DFT results

Al(N(CH3)2)3 adsorbed on Al/Ni-terminated NiAl(110) precovered with 3.0 (Cp) per nm² (periodic surface cell of 1.64 square nanometres) was studied in rev-vdW-DF2, where its longest Al-N bond length in the adsorbate equals 1.81 Å and its C–N bond length in the adsorbate equals 1.45 Å.